DFT results

| Formula | Symmetry | System | Method | Remark | Result |
|---|---|---|---|---|---|
| monoclinic Sn2Si4C3Ge3 | Cm, monoclinic | +2.4% biaxial strain in the (010) plane | PBEsol | - | DOS near EF (about ±0.4 eV) 0.264 states/eV per atom; strain energy 10.81 meV per atom; mean biaxial stress (tension positive) 3.029 GPa |
| orthorhombic intermetallic Hf2Ag | Cmcm, orthorhombic | - | MS2 | - | DOS near EF (about ±0.4 eV) 1.015 states/eV per atom |
| hexagonal molybdenum monocarbide | P63/mmc, hexagonal | on the lattice of MoN | SCAN | - | DOS near EF (about ±0.4 eV) 0.331 states/eV per atom |
| rhombohedral Mo6InS8 (molybdenum indium sulfide) | R-3, rhombohedral | -1.5% biaxial strain in the (0001) plane | GFN1-xTB (tight binding) | - | DOS near EF (about ±0.4 eV) 0.690 states/eV per atom; strain energy 3.752 meV per atom; mean biaxial stress (tension positive) -2.634 GPa |
| rhombohedral Al4Ta3C6 (aluminum tantalum carbide) | R-3m, rhombohedral | - | LDA | - | DOS near EF (about ±0.4 eV) 0.219 states/eV per atom |
| tetragonal Sr2NiTeO6 | P4/mbm, tetragonal | - | PBE | - | DOS near EF (about ±0.4 eV) 0.306 states/eV per atom; near-EF spin polarization -36.35 %; maximum local spin moment 0.389 μ_B; energy difference ΔE with respect to the I4/m ordered configuration 63.77 meV per atom |
| Nb2W2SSe7 | Pm | - | PBE+D3(BJ) | - | DOS near EF (about ±0.4 eV) 0.445 states/eV per atom |
| trigonal intermetallic Lu2ScZn9 | P-3m1, trigonal | - | SCAN | - | DOS near EF (about ±0.4 eV) 0.624 states/eV per atom |
| hexagonal Zr3Mo2Si3 (zirconium molybdenum silicide) | P63/mcm, hexagonal | - | r²SCAN | - | DOS near EF (about ±0.4 eV) 0.513 states/eV per atom |
| monoclinic Sc5Al2P7 (scandium aluminum phosphide) | C2/m, monoclinic | +2% biaxial strain in the (010) plane | PBEsol | - | DOS near EF (about ±0.4 eV) 0.173 states/eV per atom; strain energy 9.951 meV per atom; mean biaxial stress (tension positive) 4.395 GPa |
| tetragonal intermetallic Fe2PtMn9 | P4/mmm, tetragonal | on the lattice of Fe2PtNi9 | PBEsol | doubtful | DOS near EF (about ±0.4 eV) 1.439 states/eV per atom |
| hexagonal intermetallic Li4Sr | P63/mmc, hexagonal | +2.4% uniaxial strain along [0001] | WC | - | DOS near EF (about ±0.4 eV) 0.617 states/eV per atom |
| Co3NiSi8 | C2/m | -1% uniaxial strain along [010] | PBEsol | - | DOS near EF (about ±0.4 eV) 0.278 states/eV per atom; strain energy 0.859 meV per atom; uniaxial normal stress (compression negative) -2.058 GPa |
| tetragonal molybdenum | I4/mmm, tetragonal | - | LDA | - | DOS near EF (about ±0.4 eV) 0.938 states/eV per atom |
| monoclinic HfZrTiN3 (hafnium zirconium titanium nitride) | C2/m, monoclinic | +0.5% biaxial strain in the (001) plane | TPSS | - | DOS near EF (about ±0.4 eV) 0.319 states/eV per atom |
| trigonal Hf2WMo3N6 (hafnium tungsten molybdenum nitride) | P3m1, trigonal | at 6 GPa | r²SCAN | - | DOS near EF (about ±0.4 eV) 0.336 states/eV per atom |
| KIr4O8 | I4/m | +1% uniaxial strain along [001] | vdW-DF2 | doubtful: the average over energy may be far from the value at the Fermi level itself, and can even change the other way | DOS near EF (about ±0.4 eV) 0.547 states/eV per atom |
| hexagonal HfTa2NbN4 (hafnium tantalum niobium nitride) | P-6m2, hexagonal | P-6m2 order with 20% unlike pairs | PBE | - | DOS near EF (about ±0.4 eV) 0.254 states/eV per atom; total energy with respect to the P3m1 configuration with 20% unlike-atom pairs 2.981 meV per atom |
| orthorhombic Cu2NiO4 (copper nickel oxide) | Imma, orthorhombic | -1.5% biaxial strain in the (001) plane | RPBE | - | DOS near EF (about ±0.4 eV) 0.621 states/eV per atom |
| monoclinic IrPd2NiSi4 (iridium palladium nickel silicide) | Pm, monoclinic | - | r²SCAN | - | DOS near EF (about ±0.4 eV) 0.248 states/eV per atom |
| trigonal Zr4Fe6AlSb (zirconium iron aluminum antimonide) | P-3m1, trigonal | spins alternating (0001) planes | PBEsol | - | DOS near EF (about ±0.4 eV) 0.778 states/eV per atom; maximum local spin moment 1.624 μ_B; relative energy vs. the run started from ferromagnetic order 14.09 meV per Fe atom |
| orthorhombic VSi (vanadium silicide) | Cmmm, orthorhombic | - | r²SCAN | - | DOS near EF (about ±0.4 eV) 0.657 states/eV per atom |
| trigonal Sn7Si5 (tin silicide) | P3m1, trigonal | -1% biaxial strain in the (0001) plane | PBEsol | - | DOS near EF (about ±0.4 eV) 0.147 states/eV per atom; mean biaxial stress (tension positive) -1.069 GPa |
| trigonal intermetallic Ti10CuSn6 | P-31m, trigonal | +1.5% shear strain between [1-100] and [11-20] | PBEsol | - | DOS near EF (about ±0.4 eV) 0.971 states/eV per atom; strain energy 0.447 meV per atom; shear stress 0.592 GPa |